Within DFT-LDA, yttrium indium gallium nitride (Y3In3Ga2N8) (Cm) (remark: doubtful) is found to have a hole mass (harmonic mean over directions) of 0.994 m_e. Within r2SCAN meta-GGA, the (11-20) surface of Pb4S3Se (R-3m) (10.7 Å film) is found to have an electron affinity of 4.16 eV. Within HSE06@PBE, the (10-10) face of indium aluminum sulfide (InAlS3) (P63/mmc) (13.5 Å thick film) is found to have an ionization potential of 6.17 eV. GeSiTi2 (P2/m) was studied in GGA-PBE, where its density of states within about 0.4 eV of the Fermi level equals 0.653 states/eV per atom. Within GGA-PBE, Ga4PSb3 (P-43m) is found to have a density of states within about 0.4 eV of the Fermi level of 0.045 states/eV per atom and an energy of mixing from GaP and GaSb in the F-43m structure of 50.29 meV/atom. Within EAM (force field), intermetallic TiCuAl4 (P4/nmm) (remark: doubtful: it relaxed to a cell whose proportions differ from the given one's by over 8%) is found to have a lowest optical phonon at the zone centre (negative if imaginary) of 40.44 cm⁻¹. A neutral O_i center in As3In5P2 (Imm2) (30-atom cell, μi = μi(pure element)) was studied in GGA-PBE, where its formation energy equals -1.32 eV. TiPtSi2 (Pm) was studied in GGA-PBEsol, where its lattice constant a equals 5.592 Å, its lattice constant b equals 3.375 Å and its lattice constant c equals 12.85 Å. Within GGA-PBE, Al2PbSi4SnY4 (P-1) (remark: doubtful: it includes the strain energy of another functional's geometry) is found to have an energy of mixing from Y2AlSnSi2 and Y2AlPbSi2 in the C2/m structure of 1.978 meV/atom. The (001) face of tungsten molybdenum silicide (W2MoSi6) (C222) (19.8 Å thick film) was studied in r2SCAN+rVV10 (remark: doubtful: it includes the strain energy of another functional's geometry), where its surface energy equals 2.41 J/m². Within GGA-PBE, zirconium molybdenum carbide (Zr4MoC5) (R-3m) is found to have a lattice constant a of 3.278 Å and a lattice constant c of 40.14 Å. A Pb_Al center (next to 3 As and 1 P) in Al2AsP (R3m) (-1% (0001) biaxial strain ({111} of the parent cubic lattice), 1 out of 14 replaced) was studied in HSE06 hybrid DFT (remark: doubtful), where its net spin moment of the cell equals 0.000 μB and its largest spin moment on one atom equals 0.000 μB. alpha-NaS was studied in GGA-PBE, where its formation energy equals -0.98 eV per atom. In the lab, NaS (P-62m) shows a formation enthalpy of -94.9 kcal/mol for Na2S2 (298 K). Within DFT-LDA, lead aluminum gallium oxide (Pb2AlGa3O8) (P1) (remark: doubtful) is found to have a mean electron effective mass of 1.09 electron masses. Within GGA-PBEsol, indium iron oxide (InFe3O6) (R3) is found to have a lattice constant a of 5.119 Å and a lattice constant c of 13.80 Å. HfSSe3Sn (P1) was studied in MACE-MPA-0 (machine-learned potential) (remark: doubtful: it relaxed to a cell whose proportions differ from the given one's by over 8%), where its volume equals 23.7 Å³ per atom. Within GGA-PBEsol, indium gallium nitride (InGaN2) (R3m) is found to have a lattice constant a of 3.352 Å, a lattice constant c of 16.55 Å, a density of 6.573 g/cm³, a mean distance to the nearest neighbour of 1.994 Å and a shortest distance between two atoms of 1.921 Å. lanthanum scandium aluminum oxide (La2ScAlO6) (R-3) was studied in GGA-PBE (remark: doubtful: the cell and its end members may not have kept one structure), where its energy of mixing from LaAlO3 and LaScO3 in the R-3c structure equals 5.691 meV/atom. hafnium tungsten antimonide (Hf3W3Sb2) (R32) was studied in GGA-PBE, where its density of states within about 0.4 eV of the Fermi level equals 0.560 states/eV per atom. Within PET-OMat-S+D3(BJ) (machine-learned potential), Cd4Te3Se (P-43m) is found to have a volume of 33.2 Å³ per atom. Within GGA-PBEsol, the GeSiW(110) surface (P4/mmm) (6.9 Å thick film) (remark: doubtful) is found to have a density of states within about 0.2 eV of the Fermi level of 0.665 states/eV per atom. Within SevenNet-0 (machine-learned potential), the anti-ThCr2Si2-type BiLa2O2(101) surface (7.7 Å thick film) is found to have a surface energy of 0.47 J/m². the CuPt-ordered AlAs2Ga(11-20) surface (14.0 Å thick film) was studied in PW91, where its ionization potential equals 5.04 eV. Within GGA-PBEsol, a neutral Mg_Sc center in intermetallic MgSc2Ga2 (P4/mbm) (30 atoms/cell) is found to have a mean outward shift of the defect site's first shell of neighbours of 0.018 Å and a largest shift of a host atom of 0.043 Å. Within PET-MAD-S 1.6+D3(BJ) (machine-learned potential), lead zinc selenide (PbZnSe2) (R3m) is found to have an elastic constant C44 of 5.20 GPa and a Poisson's ratio (Hill average) of 0.283. Within DFT-LDA, the (001) surface of rock-salt SnSe (Fm-3m) (11.9 Å film) is found to have a surface energy of 0.29 J/m². The (010) surface of Ga3PAs2 (Imm2) (17.8 Å film) was studied in MACE-MPA-0 (machine-learned potential), where its surface energy equals 0.58 J/m². titanium zinc telluride (TiZnTe4) (P2/m) was studied in r2SCAN+SOC (remark: doubtful: it includes the strain energy of another functional's geometry), where its formation energy equals -0.41 eV per atom. The (110) surface of Cu (Fm-3m) (13.9 Å film) was studied in PET-OMAD-S (machine-learned potential), where its surface energy equals 1.96 J/m². In the lab, Cu (Fm-3m) shows a mean surface energy of 1.67 J/m². Within RPBE, Ge3S2Se3Sn3Te (Amm2) (remark: doubtful: it includes the strain energy of another functional's geometry) is found to have a formation energy of -0.16 eV per atom. intermetallic RuRh3Ni2 (C2/m) was studied in GGA-PBE, where its density of states within about 0.4 eV of the Fermi level equals 1.522 states/eV per atom, its spin polarisation near the Fermi level equals -0.82 % and its largest spin moment on one atom equals 0.229 μB. Within HSE06@PBE, a sheet of Ge2SSe3Sn2 (Pm) (number of layers: 2) is found to have a calculated band gap of 1.11 eV.